First-principles data

formula, symmetry, method, remark, incompressibility [GPa]
monoclinic Cu3ScAl2O6, C2/m, PET-MAD-S 1.6 (machine-learned potential), -, 167
rhombohedral ordered Al0.75Ga0.25P0.25As0.75, R3m, PET-OMAD-S (machine-learned potential), -, 69
Ti5Al2, C2/m, PET-OMAD-S (machine-learned potential), -, 106
trigonal Na2RhO2F, P-3m1, PBEsol, -, 100
cubic KNaSrSn, F-43m, PET-MAD-S 1.6 (machine-learned potential), -, 19
YTaO4, Cmc21, PBEsol, -, 108
SrPdAl3, I4mm, PBEsol, -, 74
tetragonal AgIn3As2S2, P-4m2, MACE-MPA-0 (machine-learned potential), -, 52
orthorhombic Ru3ZnAl4, Pmmm, PBEsol, -, 184
TiRuRh2, P4/mmm, HSE06, -, 269
tetragonal LiAgAl2Se4, I-4, LDA, -, 53
tetragonal IrPtCu, P4/nmm, PBEsol, -, 262
triclinic TaTiW8, P-1, PBEsol, -, 288
Y2CuGa3, Cm, PBEsol, -, 86
tetragonal HfTi2InB, P4/mmm, BEEF-vdW, -, 124
tetragonal CrRh4, I4/m, PBEsol, -, 260
In2TiO5, Cmcm, PBEsol, -, 163
TaCu5, P4/mmm, PET-MAD-S 1.6 (machine-learned potential), doubtful: it relaxed to a cell whose proportions differ from the given one's by over 8%, 152
monoclinic Hg3NBr3, Pm, PBEsol, -, 29
tetragonal BaAu2In2, I4/mmm, PBEsol, -, 66
monoclinic GaBiS3, P21/m, PBE0, -, 35
BeZn4Te5, R3m, PBEsol, -, 52
monoclinic Sc5Nb2O12, C2/m, MACE-MPA-0 (machine-learned potential), -, 143
tetragonal Ti4GaSi, I422, HSE06, -, 144